Q: What does r2SCAN+rVV10 give for SrCaIrSi in R3m, #160?
A: The R at λ = 450 nm is 46 %, the R at λ = 550 nm is 55 %, the R at λ = 633 nm is 44 % and the R at λ = 650 nm is 47 %.